DFT results

monoclinic Sc6GaTe5 in C2/m, no. 12 | r²SCAN+rVV10 | EFG tensor eigenvalue Vzz for Ga -0.38 ×10²¹ V/m² | asymmetry parameter η of the Ga EFG tensor 0.04 | magnitude of e²qQ/h at the Ga site 1.58 MHz | frequency of the uppermost Ga NQR line 0.789 MHz
K3Sc3SnSe8 in R-3m | r²SCAN+rVV10 | EFG tensor eigenvalue Vzz for K -2.02 ×10²¹ V/m² | asymmetry parameter η of the K EFG tensor 0.48 | magnitude of e²qQ/h at the K site 2.95 MHz | frequency of the uppermost K NQR line 1.53 MHz | EFG tensor eigenvalue Vzz for Sc 0.27 ×10²¹ V/m² | asymmetry parameter η of the Sc EFG tensor 0.57
triclinic ZrTe4Cl6 in P-1, no. 2 | r²SCAN+rVV10 | EFG tensor eigenvalue Vzz for Zr -3.32 ×10²¹ V/m² | asymmetry parameter η of the Zr EFG tensor 0.43 | magnitude of e²qQ/h at the Zr site 14.1 MHz | frequency of the uppermost Zr NQR line 4.10 MHz
Cr2MnGa in Imm2 | r²SCAN | EFG tensor eigenvalue Vzz for Mn -1.11 ×10²¹ V/m² | asymmetry parameter η of the Mn EFG tensor 0.57 | magnitude of e²qQ/h at the Mn site 8.83 MHz | frequency of the uppermost Mn NQR line 2.51 MHz | EFG tensor eigenvalue Vzz for Ga -1.87 ×10²¹ V/m² | asymmetry parameter η of the Ga EFG tensor 0.62
α-krypton(II) fluoride | r²SCAN+rVV10 | EFG tensor eigenvalue Vzz for Kr 158 ×10²¹ V/m² | asymmetry parameter η of the Kr EFG tensor 0.00 | magnitude of e²qQ/h at the Kr site 992 MHz | frequency of the uppermost Kr NQR line 165 MHz | EFG tensor eigenvalue Vzz for F 30.0 ×10²¹ V/m² | asymmetry parameter η of the F EFG tensor 0.00
tetragonal MnNiRh4Ga2 in P4/mmm, no. 123 | r²SCAN | EFG tensor eigenvalue Vzz for Mn -0.28 ×10²¹ V/m² | asymmetry parameter η of the Mn EFG tensor 0.00 | magnitude of e²qQ/h at the Mn site 2.25 MHz | frequency of the uppermost Mn NQR line 0.674 MHz | EFG tensor eigenvalue Vzz for Ni 0.65 ×10²¹ V/m² | asymmetry parameter η of the Ni EFG tensor 0.00
orthorhombic Zr5Co2In4 in Pbam, no. 55 | r²SCAN | EFG tensor eigenvalue Vzz for Co 5.22 ×10²¹ V/m² | asymmetry parameter η of the Co EFG tensor 0.15 | magnitude of e²qQ/h at the Co site 53.0 MHz | frequency of the uppermost Co NQR line 11.3 MHz
orthorhombic YCo3Ga2 in Cmmm, no. 65 | r²SCAN | EFG tensor eigenvalue Vzz for Y 1.50 ×10²¹ V/m² | asymmetry parameter η of the Y EFG tensor 0.56 | EFG tensor eigenvalue Vzz for Ga -8.26 ×10²¹ V/m² | asymmetry parameter η of the Ga EFG tensor 0.22 | magnitude of e²qQ/h at the Ga site 34.1 MHz | frequency of the uppermost Ga NQR line 17.2 MHz